Computed values

## Ti3LiSe6 (P-3m1), +1.2% biaxial strain in the (0001) plane
PBE+D3(BJ) results
DOS near EF (about ±0.2 eV): 0.446 states/eV per atom
strain-induced change in total energy: 2.524 meV/atom
mean biaxial stress (tension positive): 1.707 GPa